Calculated properties

r2SCAN predicts that a Zr$_{10}$In$_{3}$Sb$_{3}$(11-22) slab [No. 189] has a specific surface energy of 1.53 J m-2. r2SCAN+rVV10 predicts that a P$_{4}$S$_{4}$(101) slab [No. 14] has a specific surface energy of 0.18 J m-2. r2SCAN gives the (10-1) surface of Sr2LaBiO6 [P21/c] a specific surface energy of 0.98 J m-2. r2SCAN+U+rVV10 predicts that the (110) surface plane of calcium ferrite (CaFe$_{2}$O$_{4}$) has a specific surface energy of 1.59 J m-2. r2SCAN predicts that a PtIn$_{8}$(PF$_{6}$)$_{7}$F$_{6}$(010) slab [No. 1] has a specific surface energy of 0.18 J m-2. r2SCAN predicts that a BaSn$_{3}$S$_{4}$(001) slab [No. 6] has a specific surface energy of 0.38 J m-2. r2SCAN gives a Zr$_{2}$Mn$_{3}$Ni(12-32) slab [No. 166] a specific surface energy of 2.05 J m-2. r2SCAN gives the (112) surface of Ti3Pd7 [P4/mmm] a specific surface energy of 1.76 J m-2.